| Compound | Symmetry | Case | Method | Remark | Result | observed |
|---|---|---|---|---|---|---|
| GaSb | - | vanadium replacing Ga, overall spin moment 2 μB when the defect charge is 0, 3 μB when it is -1 | HISS | such values missed their lab check | vertical emission energy if radiative (electron capture at charge 0) 0.55 eV; vertical photoionization energy (electron release from charge -1) 0.82 eV; vertical emission energy if radiative (hole capture at charge -1) 0.26 eV; vertical photoionization energy (hole release from charge 0) 0.52 eV | - |
| GaP | - | Ru_Ga defect, charge -1, spin 1, about C3v symmetry, nucleus: Ga with 4 P at 2.34 to 2.37 Å, 3.85 Å from the atom with the most spin, mean of 6 alike | r2SCAN on HSE06 geometries | the ground state is unsure; the isotropic part lacks core polarization; in a test radical the isotropic part was over 25% off the all-electron value | isotropic ⁶⁹Ga hyperfine coupling a 71.1 MHz; axial ⁶⁹Ga hyperfine coupling b (A∥ = a + 2b) 2.71 MHz | - |
| clean Co(0001) surface | - | surface Co atom (bonded to 9 Co, and to O of the adsorbate; 0.1 Å above the adsorbate-free surface's top heavy atom; one of 3 alike) beside intact adsorbed CF3COOH, at a coverage of 1.19/nm² | PBEsol ΔSCF on r2SCAN+rVV10 geometries | its lab check passed, but had no case like this; about the mean of a spin-split line | core-level Co 2p3/2 binding-energy shift (relative to the substrate's own line) -0.22 eV | - |
| SiC | P6_3mc, No. 186 | (0001) cleavage, wurtzite, cleavage between layers spaced by 1.90 Å, complementary Si- and C-terminated faces | PBEsol on rescaled r2SCAN geometries | not checked against measurements; may depend on the slab's thickness | relaxed work of separation (both faces together, in the 1×1 cell) 7.49 J/m²; rigid work of separation (both faces together, unrelaxed) 7.98 J/m² | - |
| solid Li4Na4(OtBu)8 | - | molecules packed in space group P21, Z(primitive) = 4 | PBE0-D4//rev-vdW-DF2 | the same calculation in rev-vdW-DF2 missed its lab check on differences between like compounds | static sublimation energy (no vibrations) 123.1 kJ/mol; sublimation enthalpy at 298 K (estimated as the static energy minus 2RT) 118.2 kJ/mol; D4 dispersion part of the static sublimation energy 153.5 kJ/mol | - |
| ZrN | Fm-3m, No. 225 | at a constant hydrostatic pressure of 4 GPa | r2SCAN | - | lattice constant a 4.564 Å | ZrN (face-centred cubic, Fm-3m) at ambient pressure: a = 4.57 Å (powder, X-ray diffraction) |
| bare Si(111), with adatoms and rest atoms (2×2) | - | Cl atom (in CH3AlCl; bonded to Al, and to Si of the surface) of reacted AlMe2Cl (split into CH3AlCl (on Si) and CH3 (on Si)), at a coverage of 0.65/nm² | r2SCAN on r2SCAN+rVV10 geometries | the real surface's full reconstruction is left out; other products may be lower | Bader charge of Cl (ground state) -0.80 e; Bader charge of Cl (with the core hole, counting its charge) -0.10 e; adsorbate's gain of Bader electrons with the core hole (which overstates the charge transfer) 0.32 | - |
| monoclinic HfO2 | P21/c | Sc on Hf's site next to Y on Hf's site, charge -1, spin 1/2, about C1 symmetry, nucleus: O with 2 Hf at 2.02 to 2.04 Å and 1 Y at 2.29 Å, 2.7 Å from the atom with the most spin | HSE06 | this charge is never the stable one | net p spin on the atom (in its PAW sphere) 0.052 electrons | - |
| Ti(C6H6)2(g) + SiH4(g) → TiSi(s) + 2 C6H6(g) + 2 H2(g) | - | - | r2SCAN+rVV10//rev-vdW-DF2 | this method missed its lab check, putting depositions too far uphill | electronic reaction energy -1.61 eV; reaction free energy with each gas at 1 bar (200 °C) -2.74 eV; reaction free energy with each gas at 1 bar (300 °C) -2.97 eV; reaction free energy with each gas at 1 bar (400 °C) -3.20 eV | - |
| a-InGaZnO (In:Ga:Zn = 2:1:2) | - | Zn atom (bonded to 4 O and 1 H; to 4 O without the defect; 1.90 Å from the defect) at interstitial H (charge -1; as H on metal; nearest metals In at 1.8 Å, Zn at 1.9 Å, Ga at 2.7 Å, Zn at 2.8 Å and In at 3.6 Å) | HSE06 on r2SCAN geometries | such values missed their lab check; a learned potential made the glass; usually not the lowest form at this charge; includes a lasting rearrangement of the glass | quadrupole coupling C_Q of ⁶⁷Zn 29.0 MHz | - |
| BAs (F-43m) with a substitutional sulfur concentration of 1.1×10²¹ cm⁻³ (3.12% of the arsenic sublattice) | - | periodic neutral impurities, r2SCAN lattice of the undoped host | r2SCAN | not checked against measurements | mean linear lattice strain if the cell were freed -0.155 %; linear lattice strain per dopant density -1.36 Å³; computed change in the band gap from the dopants' lattice strain alone -0.005 eV | - |
| amorphous InGaO_x (In/Ga = 1/2) | - | O atom (bonded to 3 Ga; 2.91 Å from the defect) at an O vacancy (charge +2; the missing O was bonded to 3 Ga; nearest metals Ga at 1.9 Å, Ga at 2.2 Å, Ga at 2.6 Å, In at 2.8 Å and Ga at 3.1 Å) | r2SCAN | not checked against measurements; a learned potential made the glass; includes a lasting rearrangement of the glass; without the cell's charged background, about 0.2 eV higher per unit of positive charge; with the core hole its sign may differ | initial-state O 1s binding-energy shift (relative to its element's mean in the defect-free film) -0.17 eV; initial-state O 1s binding-energy shift (relative to the same atom without the defect) 0.07 eV | - |